Computed values

Calculations on triethylaluminium adsorbed on a full inhibitor layer of aniline (bound by aniline → C6H6N* + ½ H2; 2.7 per nm²), less one molecule per cell, on clean (110) surface of tungsten (1.48 nm² cell) with r²SCAN+rVV10 yield a shortest distance from the molecule's Al to the surface's W of 2.79 Å and a height of the precursor's Al above the undisturbed layer's top heavy atom of -0.1 Å.